DFT results

We ran hybrid DFT (HSE06) on trigonal ZrNbCSi [#164] and found that its calculated band gap E_g is 0.00 eV.
When hexagonal TaNb5N6 [#189] is calculated with PET-OMat-S (machine-learned potential), the volume is 10.9 Å³/atom.